Computed values

With OFR2, we obtain for tetragonal AgAu<sub>2</sub>Ba<sub>4</sub>CuO<sub>8</sub> (I4/mmm, tetragonal) (pressurized to 10 GPa) (remark: doubtful: the average over energy may be far from the value at the Fermi level itself, and can even change the other way) a density of states within about 0.4 eV of the Fermi level of 0.569 states/eV per atom.

With LDA, we obtain for C14 Cr<sub>2</sub>Ti (-0.75% isotropic strain within the (10-10) plane) a density of states within about 0.4 eV of the Fermi level of 0.775 states/eV per atom.

With GGA-PBEsol, we obtain for tetragonal AuCuIn<sub>8</sub>Ni<sub>2</sub> (P422, tetragonal) a density of states within about 0.4 eV of the Fermi level of 0.426 states/eV per atom.

Calculations on Ag9Al5Cd (R3) with r²SCAN yield a density of states within about 0.4 eV of the Fermi level of 0.289 states/eV per atom.

With LDA, we obtain for monoclinic HgIn<sub>4</sub>Te<sub>3</sub> (P2/c, monoclinic) a density of states within about 0.4 eV of the Fermi level of 0.368 states/eV per atom.

Calculations on orthorhombic Mg<sub>6</sub>Pt<sub>5</sub>Rh (Cmmm, orthorhombic) with BEEF-vdW yield a density of states within about 0.4 eV of the Fermi level of 0.275 states/eV per atom.

With r²SCAN, we obtain for tetragonal In<sub>3</sub>Rh<sub>2</sub>Ru (P4/mmm, tetragonal) (remark: doubtful: the average over energy may be far from the value at the Fermi level itself, and can even change the other way) a density of states within about 0.4 eV of the Fermi level of 0.410 states/eV per atom.

Calculations on Bi3RuTi2O9 (P-3m1) with GAM yield a density of states within about 0.4 eV of the Fermi level of 0.268 states/eV per atom.

Calculations on monoclinic P<sub>2</sub>Pd<sub>8</sub>Sb (C2/m, monoclinic) (+0.75% isotropic strain within the (100) plane) with r²SCAN yield a density of states within about 0.4 eV of the Fermi level of 0.375 states/eV per atom, an energy relative to the unstrained cell of 1.357 meV/atom and a mean in-plane stress, positive in tension of 1.812 GPa.

With WC, we obtain for cubic Cr<sub>5</sub>CuSe<sub>8</sub> (F-43m, cubic) (-2.4% isotropic strain within the (001) plane) a density of states within about 0.4 eV of the Fermi level of 0.291 states/eV per atom, a spin polarisation near the Fermi level of 93.62 % and a largest spin moment on one atom of 3.450 μB.

Calculations on monoclinic HfN<sub>4</sub>VZr<sub>2</sub> (Cm, monoclinic) with N12 yield a density of states within about 0.4 eV of the Fermi level of 0.431 states/eV per atom and a largest spin moment on one atom of 1.002 μB.

With GGA-PBEsol, we obtain for orthorhombic AgCu<sub>2</sub>GaS<sub>4</sub> (Pmn2<sub>1</sub>, orthorhombic) a density of states within about 0.4 eV of the Fermi level of 0.634 states/eV per atom.

With r²SCAN, we obtain for orthorhombic As<sub>2</sub>Ni<sub>4</sub>P<sub>2</sub>PdRh<sub>3</sub> (Fmm2, orthorhombic) a density of states within about 0.4 eV of the Fermi level of 0.338 states/eV per atom.

Calculations on covellite CuS (P63/mmc) with LDA yield a density of states within about 0.4 eV of the Fermi level of 0.327 states/eV per atom.

With optB88-vdW, we obtain for orthorhombic Ag<sub>3</sub>Ba<sub>3</sub>Cd<sub>2</sub>Ge<sub>6</sub>In (F222, orthorhombic) a density of states within about 0.4 eV of the Fermi level of 0.278 states/eV per atom.

With rVV10, we obtain for trigonal ordered As<sub>2</sub>Se<sub>0.5</sub>S<sub>0.5</sub> (P-3m1, trigonal) a density of states within about 0.4 eV of the Fermi level of 0.455 states/eV per atom.

With OFR2, we obtain for orthorhombic ordered Zr<sub>1.5</sub>Ti<sub>1.5</sub>CN<sub>2</sub> (Pmm2, orthorhombic) (uniaxial strain ∥ [010]: -2.4%) a density of states within about 0.4 eV of the Fermi level of 0.330 states/eV per atom.

Calculations on rhombohedral As<sub>3</sub>Bi<sub>4</sub>Ga<sub>7</sub> (R3m, rhombohedral) (in the Al<sub>7</sub>As<sub>3</sub>Bi<sub>4</sub> lattice) with r²SCAN yield a density of states within about 0.4 eV of the Fermi level of 0.078 states/eV per atom.

Calculations on NbWSe5 (P21/m) (+0.8% biaxial strain in the (100) plane) with GFN1-xTB (tight binding) yield a density of states within about 0.4 eV of the Fermi level of 0.453 states/eV per atom, an energy relative to the unstrained cell of 1.136 meV/atom and a mean in-plane stress, positive in tension of 1.107 GPa.

Calculations on monoclinic As<sub>4</sub>MoNb (P2/m, monoclinic) (+2.25% [010]/[001] shear strain) with GGA-PBEsol yield a density of states within about 0.4 eV of the Fermi level of 0.359 states/eV per atom, an energy relative to the unstrained cell of 3.230 meV/atom and a shear stress of 2.685 GPa.

Calculations on TiAg (P4/mmm) with r²SCAN yield a density of states within about 0.4 eV of the Fermi level of 1.175 states/eV per atom and an energy relative to the R-3m order of -68.00 meV/atom.

Calculations on HfTiPd2Ni2Al2 (Pmn21) (+1% biaxial strain in the (001) plane) with GGA-PBEsol yield a density of states within about 0.4 eV of the Fermi level of 0.682 states/eV per atom, an energy relative to the unstrained cell of 1.110 meV/atom and a mean in-plane stress, positive in tension of 1.606 GPa.

Calculations on orthorhombic Ag<sub>2</sub>CuInS<sub>4</sub> (Fmm2, orthorhombic) with HSE yield a density of states within about 0.4 eV of the Fermi level of 0.498 states/eV per atom.

With LDA, we obtain for monoclinic Hg<sub>6</sub>S<sub>2</sub>SeTe<sub>3</sub> (C2/m, monoclinic) a density of states within about 0.4 eV of the Fermi level of 0.496 states/eV per atom.

Calculations on rhombohedral In<sub>3</sub>Pd<sub>4</sub> (R-3, rhombohedral) (uniaxial strain ∥ [1-100]: +1.5%) with GGA-PBEsol yield a density of states within about 0.4 eV of the Fermi level of 0.370 states/eV per atom, an energy relative to the unstrained cell of 0.894 meV/atom and a uniaxial stress, positive in tension of 0.980 GPa.

With r2SCAN+D3(BJ), we obtain for trigonal S<sub>5</sub>Sn<sub>3</sub>Te<sub>3</sub>Zr (P3m1, trigonal) (pressurized to 1 GPa) a density of states within about 0.4 eV of the Fermi level of 0.216 states/eV per atom.

With r²SCAN, we obtain for orthorhombic Co<sub>6</sub>MoTi<sub>5</sub> (Cmmm, orthorhombic) a density of states within about 0.4 eV of the Fermi level of 0.563 states/eV per atom, a spin polarisation near the Fermi level of 58.45 % and a largest spin moment on one atom of 1.537 μB.

Calculations on rhombohedral Pb<sub>4</sub>Se<sub>7</sub>Zn<sub>3</sub> (R3m, rhombohedral) with GGA-PBEsol yield a density of states within about 0.4 eV of the Fermi level of 0.093 states/eV per atom.

Calculations on monoclinic Ag<sub>3</sub>Se<sub>4</sub>Zr (Pc, monoclinic) with HSE yield a density of states within about 0.4 eV of the Fermi level of 0.302 states/eV per atom.

Calculations on hexagonal AgCuIn (P-6m2, hexagonal) with LAK yield a density of states within about 0.4 eV of the Fermi level of 0.216 states/eV per atom.

Calculations on orthorhombic Pb<sub>2</sub>Rh<sub>6</sub>SnTi<sub>3</sub> (Immm, orthorhombic) (in the Ti<sub>3</sub>Rh<sub>6</sub>SnGe<sub>2</sub> lattice) with r²SCAN yield a density of states within about 0.4 eV of the Fermi level of 0.480 states/eV per atom.

Calculations on C12H12Br4CuN2 (P-1) (at 4 GPa) with HSE06+D3(BJ) yield a density of states within about 0.4 eV of the Fermi level of 0.066 states/eV per atom.